Calculated properties

## normal-density SiO2 continuous random network generated by bond switching, one Ar atom, in the ring of 8 Si and 8 O forming one cell's limiting constriction, whose centre lies 2.03 Å from the nearest atom of the undistorted network, shortest contact 2.62 Å for Ar···O
transition-state theory on r2SCAN+rVV10 results
remark: this method missed its lab check on average over such films; the glass is a bond-switching model; uncertain by an order of magnitude or more; this model of silica is too open, and so too permeable
cell-specific log10 permeability (mol/(m s Pa), dilute gas, T = 25 °C): -34.8
cell-specific log10 permeability (mol/(m s Pa), dilute gas, T = 200 °C): -27.1
cell-specific log10 permeability (mol/(m s Pa), dilute gas, T = 400 °C): -23.2
cell-specific log10 permeability (mol/(m s Pa), dilute gas, T = 900 °C): -19.2

## Si27C18O45H54 model of organosilicate glass (SiCOH) with a methyl-to-silicon ratio of 2:3, one N2 molecule
transition-state theory on r2SCAN+rVV10 results
remark: not checked against measurements; the glass is a bond-switching model; uncertain by an order of magnitude or more; a real film may be far more permeable; in some cells the top is approximate, as no saddle converged, or the gas only turns or shifts at the saddle, or what the saddle joins is unconfirmed, or one of the path's saddles is unconfirmed, so the barrier may be too low
log10 of the permeation coefficient in mol/(m·s·Pa) (low-pressure limit, 25 °C, median of 5 cells): -17.6
log10 of the permeation coefficient in mol/(m·s·Pa) (low-pressure limit, 200 °C, median of 5 cells): -16.4
log10 of the permeation coefficient in mol/(m·s·Pa) (low-pressure limit, 400 °C, median of 5 cells): -15.7